formula	symmetry	functional	remark	result	expt.
CaV2O(PO4)2	Pnma	r²SCAN+U	the magnetic order is undecided	highest magnetic moment on any atom 1.60 μ_B; saturation magnetisation μ_0M_s 0.28 T; min(E_non-FM) − EFM 1 meV per magnetic atom	-
Mg3Ni3MnO8	R-3m	r²SCAN+U	-	highest magnetic moment on any atom 2.66 μ_B; saturation magnetisation μ_0M_s 0.24 T; min(E_non-FM) − EFM -10 meV per magnetic atom	-
Hf6CoGa2	P-62m	r²SCAN	the magnetic order is undecided	highest magnetic moment on any atom 0.08 μ_B; saturation magnetisation μ_0M_s 0.02 T; magnitude of the spin polarisation P at the Fermi energy 13 %	-
Fe3Ni2	P4/mmm	r²SCAN	-	highest magnetic moment on any atom 2.94 μ_B; saturation magnetisation μ_0M_s 2.01 T; magnitude of the spin polarisation P at the Fermi energy 59 %; min(E_non-FM) − EFM 24 meV per magnetic atom	Fe0.6Ni0.4 (alloy, Fm-3m): ordered moment 2.44 μB (polycrystal, for Fe, 298 K, disordered, neutron scattering); Fe0.6Ni0.4 (alloy, L1_0, P4/mmm): saturation magnetisation 1.847 T (film)
BaMn2O4	P21/m	r²SCAN	-	highest magnetic moment on any atom 3.24 μ_B; saturation magnetisation μ_0M_s 0.00 T; min(E_non-FM) − EFM -105 meV per magnetic atom	-
Cu3W2O9	Pnma	r²SCAN+U	-	highest magnetic moment on any atom 0.74 μ_B; saturation magnetisation μ_0M_s 0.00 T; min(E_non-FM) − EFM -11 meV per magnetic atom	-
CrSbO4	I41md	r²SCAN+U	-	highest magnetic moment on any atom 2.41 μ_B; saturation magnetisation μ_0M_s 0.00 T; min(E_non-FM) − EFM -9 meV per magnetic atom	-
MnVS3	R-3	r²SCAN	-	highest magnetic moment on any atom 3.87 μ_B; saturation magnetisation μ_0M_s 0.79 T; magnitude of the spin polarisation P at the Fermi energy 100 %; min(E_non-FM) − EFM 34 meV per magnetic atom	-
CsGdCdSe3	Cmcm	r²SCAN	-	highest magnetic moment on any atom 6.99 μ_B; saturation magnetisation μ_0M_s 0.00 T; min(E_non-FM) − EFM -2 meV per magnetic atom	-
Co6InGa5	P-3m1	r²SCAN	-	highest magnetic moment on any atom 0.89 μ_B; saturation magnetisation μ_0M_s 0.00 T; magnitude of the spin polarisation P at the Fermi energy 0.00 %	-
B2 ScCo	-	r²SCAN	-	highest magnetic moment on any atom 1.18 μ_B; saturation magnetisation μ_0M_s 0.00 T; magnitude of the spin polarisation P at the Fermi energy 0.00 %	-
Ba3Ca	P63/mmc	r²SCAN	the magnetic order is undecided	highest magnetic moment on any atom 0.04 μ_B; saturation magnetisation μ_0M_s 0.01 T; magnitude of the spin polarisation P at the Fermi energy 15 %	-
MnAsO4	P21/c	r²SCAN+U	-	highest magnetic moment on any atom 3.32 μ_B; saturation magnetisation μ_0M_s 0.65 T; min(E_non-FM) − EFM 3 meV per magnetic atom	-
Y4MnSe7	Cm	r²SCAN	-	highest magnetic moment on any atom 4.41 μ_B; saturation magnetisation μ_0M_s 0.00 T; min(E_non-FM) − EFM -5 meV per magnetic atom	-
MnCo6Al5	Cmmm	r²SCAN	-	highest magnetic moment on any atom 3.20 μ_B; saturation magnetisation μ_0M_s 0.00 T; magnitude of the spin polarisation P at the Fermi energy 0.00 %; min(E_non-FM) − EFM -10 meV per magnetic atom	-
Ba3NiO4	R-3	HSE	the magnetic order is undecided	highest magnetic moment on any atom 1.49 μ_B; saturation magnetisation μ_0M_s 0.16 T; min(E_non-FM) − EFM 0.0 meV per magnetic atom	-